DFT results

r2SCAN with semicore states run on InGaZnO₄ (amorphous, low density, 4.75 g/cm³), In atom (bonded to 6 O at 2.08 to 2.64 Å), melt-quench model no. 6, without defects (remark: such values missed their lab check, which had only other elements; a learned potential made the glass; the sign means little, as η is near 1) finished: QCC C_Q for In-115 = 222 MHz
HSE06 on r2SCAN geometries run on a-InGaO (In:Ga = 3:1), In atom (bonded to 4 O; 3.94 Å from the defect) at interstitial H (charge +1; as a hydroxyl; nearest metals In at 2.5 Å, In at 2.7 Å, In at 2.7 Å, In at 2.9 Å and In at 3.2 Å) (remark: such values missed their lab check, which had only other elements; a learned potential made the glass) finished: QCC C_Q for In-115 = -346 MHz